Computed values

[PBEsol ΔSCF on r²SCAN+rVV10 geometries] OH-terminated amorphous SiO₂ (4.1 OH nm⁻²), C atom (in a molecule with no bond to the surface; bonded to H and 2 C; one of 5 alike) of intact adsorbed PhSH, areal coverage of 0.69 per square nanometer (remark: not checked against measurements; one small patch, and a learned potential made the glass; the surface is metastable, as it has a lower form): core-level C 1s binding-energy shift (relative to C bonded to H and 2 C in gaseous PhSH, 1.39 and 1.39 Å from its heavy neighbours) = -0.79 eV